At the r2SCAN meta-GGA level, a (1 1 0)-oriented intermetallic TaNbCrFe surface [P4mm, #99] (6.5 Å film) shows a net magnetic moment of 0.64 μB/atom.
At the DFT (PBEsol) level, a (1 0 0)-oriented surface of calcium nickel oxide CaNiO₃ [I4/mcm, #140] (10.1 Å film) (remark: doubtful: the cell isn't fully relaxed) shows a net magnetic moment of 0.05 μB/atom.
According to GAM, a (101̄0)-oriented surface of AmCl₃ (americium(III) chloride) [P6₃/m, #176] (12.7 Å film) (remark: doubtful: it includes the strain energy of another functional's geometry) has a surface energy of 0.04 J/m2.
At the HSE06 hybrid DFT level, the (110) surface of YHf4Ru5 [P4/mmm] (6.9 Å film) shows a computed band gap of 0.00 eV.
According to r²SCAN+D3(BJ), LiCdBO3 [P-1] has a computed band gap of 3.06 eV.
According to DFT (PBEsol), HgGaSbTe [R3m, #160] has a volume of 31.3 Å³/atom.
According to rev-vdW-DF2, a (1 0 0)-oriented surface of strontium cadmium germanide SrCd₂Ge₂ [I4/mmm, #139] (4.5 Å film) (remark: doubtful: it includes the strain energy of another functional's geometry) has a surface energy of 0.76 J/m2.
According to r²SCAN+D3(BJ)-ATM, the zinc vanadium oxide Zn₂VO₄ [Imma, #74] has a largest spin moment on one atom of 0.874 μB.
At the HSE06+D3(BJ) level, CuCl4 [C2/m] shows a computed band gap of 2.49 eV.
According to r2SCAN meta-GGA, a (1 1 0)-oriented intermetallic W₂IrRh surface [P4/mmm, #123] (7.7 Å film) has a density of states within about 0.2 eV of the Fermi level of 0.936 states/eV per atom.
According to HSE06 hybrid DFT, the (11-20) surface of Mg4Pt2GaGe [P-6m2] (8.7 Å film) (remark: doubtful: it includes the strain energy of another functional's geometry) has a surface energy of 1.17 J/m2.
At the MS0 level, the neutral He interstitial in ordered ScTe₀.₅Se₀.₅ [P6̄m2, #187] (36-atom cell) shows a density of states within about 0.4 eV of the Fermi level of 0.634 states/eV per atom.
At the HSE06 hybrid DFT level, a (1 0 0)-oriented intermetallic Nb₄Mo surface [I4/m, #87] (10.9 Å film) shows a density of states within about 0.2 eV of the Fermi level of 0.849 states/eV per atom.
At the r2SCAN meta-GGA level, the (10-10) surface of In2Ga4As3Sb3 [P31m] (12.7 Å film) shows a surface energy of 0.49 J/m2.
According to SOGGA, a (1 0 0)-oriented intermetallic VNi₃ surface [Pmmn, #59] (8.1 Å film) has a surface energy of 2.71 J/m2.
At the r2SCAN meta-GGA level, a (1 1 0)-oriented intermetallic Hf₅In₃ surface [P4/mmm, #123] (4.3 Å film) shows a surface energy of 1.58 J/m2.